Within WC, ZnCd3In2P2N8 (P1) (remark: doubtful: it includes the strain energy of another functional's geometry) is found to have a formation enthalpy of -0.33 eV/atom.

Within SevenNet-l3i5 (machine-learned potential), Sr$_{2}$RhGa (R3m, rhombohedral) is found to have a formation enthalpy of -0.60 eV/atom.

RbTlTe (R3m) was studied in GGA-PBEsol, where its formation enthalpy equals -0.59 eV/atom.

Within r²SCAN, NaAgS (P$\bar{6}$m2, hexagonal) is found to have a formation enthalpy of -0.66 eV/atom.

MoIr2CuAl4 (P4mm) was studied in DFT-LDA (remark: doubtful: it includes the strain energy of another functional's geometry), where its formation enthalpy equals -0.53 eV/atom.

LuScCS (R3m) was studied in MS-PBEl, where its formation enthalpy equals -1.36 eV/atom.

Within rVV10, SrGaSn3 (I4mm) (remark: doubtful: it includes the strain energy of another functional's geometry) is found to have a formation enthalpy of -0.24 eV/atom.

Within r2SCAN+D3(BJ)-ATM+SOC, Ti$_{2}$Pd (P4/nmm, tetragonal) is found to have a formation enthalpy of -0.32 eV/atom.